DFT-PBE gives a two-dimensional (2D) nanosheet of lead monoxide (uniaxial strain ε_yy = -2.4%, y in-plane and ⊥ shortest lattice vector) an effective mass of electrons of 0.39 m_0.

r²SCAN+D4 gives MgS (P63mc) (+1.5% biaxial strain in the (0001) plane) an effective mass of electrons of 0.27 m_0.

DFT-r2SCAN predicts that Ba2TiSnO6 (P4/mmm, tetragonal) (remark: doubtful) has an effective mass of electrons of 0.73 m_0.

PBE+D4 predicts that Cs2LiSbI6 (Fm-3m) has an effective mass of electrons of 0.33 m_0.

rev-vdW-DF2 predicts that lead zirconium oxide (P4mm, tetragonal) (-2% (001) biaxial strain) has an effective mass of electrons of 0.32 m_0.

DFT (LDA) gives ordered W0.5Mo0.5Te2 (P-6m2, hexagonal) an effective mass of electrons of 0.40 m_0.

DFT-PBE predicts that Ge2Sc2Te5 (Cm) (remark: doubtful) has an effective mass of electrons of 0.81 m_0.

DFT-PBE predicts that La4LuSc3O12 (P-1, triclinic) has an effective mass of electrons of 1.39 m_0.

DFT-PBE predicts that wurtzite AlP (P63mc) (on the lattice of GaP) has an effective mass of electrons of 0.33 m_0.

DFT-PBE gives AlIn3O6 (R3) (-3% biaxial strain in the (10-10) plane) an effective mass of electrons of 0.21 m_0.

DFT-PBE gives zinc-blende indium(III) phosphide (F-43m, cubic) (+2.4% biaxial (001) strain at constant perpendicular cell length) an effective mass of electrons of 0.03 m_0. In the lab, unstrained InP (zincblende, F-43m) shows an electron mass of 0.077 m_e (300 K).

DFT-r2SCAN gives a two-dimensional (2D) nanosheet of HfZr3Se6S2 an effective mass of electrons of 0.34 m_0.

DFT-PBEsol predicts that In2Al2S5O (C2, monoclinic) (+2% strain along [100], no Poisson relaxation) has an effective mass of electrons of 0.13 m_0.

DFT (LDA) predicts that Sc2GeSiO7 (Cm) (on the lattice of In2GeSiO7) has an effective mass of electrons of 2.19 m_0.

mBJ predicts that TlNbO4 (Cmmm) has an effective mass of electrons of 0.43 m_0.

DFT (LDA) predicts that W2Mo2Se5Te3 (P3m1, trigonal) (+2.4% [11-20]/[1-100] shear strain) (remark: doubtful: the gap is so narrow that the bands may be inverted) has an effective mass of electrons of 0.68 m_0.

DFT-PBEsol predicts that CdZn4S4Se (R3m, rhombohedral) (+2.25% [1-100]/[0001] shear strain) has an effective mass of electrons of 0.11 m_0.

SCAN predicts that Pb3HfTi2O9 (Cmmm) (remark: doubtful) has an effective mass of electrons of 0.76 m_0.

DFT-PBEsol gives Ruddlesden-Popper distrontium titanate (at a pressure of 4 GPa) (remark: doubtful) an effective mass of electrons of 0.57 m_0.

DFT (LDA) gives ordered Sn0.5Ge0.5O (Cm, monoclinic) an effective mass of electrons of 0.33 m_0.

AM05 gives In2GaBAs4 (I-4, tetragonal) (+1% (100) biaxial strain) an effective mass of electrons of 0.04 m_0.

GFN1-xTB (tight binding) predicts that SiGe (P21/m) (remark: doubtful) has an effective mass of electrons of 0.31 m_0.

DFT-r2SCAN gives Ga4Al4P3As5 (Pm, monoclinic) (-1.6% strain applied along the [010] axis) an effective mass of electrons of 0.35 m_0.

DFT (LDA) predicts that Cs2Pt3S2Se2 (Fmm2) (+3% uniaxial strain along [100]) (remark: doubtful) has an effective mass of electrons of 0.80 m_0.

DFT-PBE predicts that Ca2BiVO6 (I4/m) (remark: doubtful) has an effective mass of electrons of 2.84 m_0.

DFT (LDA) predicts that delafossite AuAlO2 (R-3m, rhombohedral) has an effective mass of electrons of 0.55 m_0.

DFT-PBE predicts that HfSnO4 (P2/c, monoclinic) (-1.2% (010) biaxial strain) has an effective mass of electrons of 0.46 m_0.

DFT (LDA) predicts that GeBiSbTe4 (R-3m, rhombohedral) (-1% strain applied along the [1-100] axis) has an effective mass of electrons of 0.10 m_0.

PBE+U predicts that Ta3VO10 (Amm2, orthorhombic) (remark: doubtful) has an effective mass of electrons of 1.33 m_0.

DFT-PBEsol gives ZrSn2S6 (C2/m) (-2.25% biaxial strain in the (001) plane) an effective mass of electrons of 0.66 m_0.

DFT-PBEsol gives ordered Sn0.25Ge0.75O2 (Cmmm, orthorhombic) (-2.4% strain applied along the [010] axis) an effective mass of electrons of 0.20 m_0.

DFT-r2SCAN gives silicon dioxide (P6222, hexagonal) (+1.5% strain applied along the [1-100] axis) an effective mass of electrons of 0.52 m_0. Experiment gives SiO2 (amorphous) an electron mass of 0.5 m_e (film, tunnelling effective mass, thermally grown thin oxide, Fowler-Nordheim tunnelling).